When gaseous MnO2F⁺ (quartet, rearranged, cation of: fluorodioxomanganese) is calculated with ωB97X-D3(BJ), the minimum internuclear distance r_min(Mn–O) is 2.204 angstrom and the Mn–F distance is 1.735 angstrom.

When gaseous Mn(O2CH)2⁻ (septet, anion of: bis(formato)manganese) is calculated with ωB97X-D3(BJ) (remark: a ground state's spin is unsure), the smallest manganese–oxygen internuclear separation (central atom to ligand) is 2.199 angstrom, the largest Mn–O separation between centre and ligand is 2.370 angstrom, the smallest O–Mn–O valence angle is 58 ° and the θ_max(O–Mn–O) is 132 °.